gaseous CoCl2(AsH3)⁻, in loosely held pieces, anion of: (arsine)dichlorocobalt by ωB97M-V//ωB97X-D3(BJ) => spin degeneracy of the electronic ground state 3
gaseous Rh(CH3CH2O)F5 by ωB97M-V//ωB97X-D3(BJ) (remark: spin-contaminated; a ground state's spin is unsure; a species has a lower, rearranged form) => ground-state spin degeneracy 2S+1 2
gaseous Ni(CH3S)Cp by ωB97M-V//ωB97X-D3(BJ) => ground-state spin degeneracy 2S+1 3
gaseous Mo(CO)5(py)⁻, anion of: pentacarbonyl(pyridine)molybdenum by ωB97M-V//ωB97X-D3(BJ) => spin degeneracy of the electronic ground state 2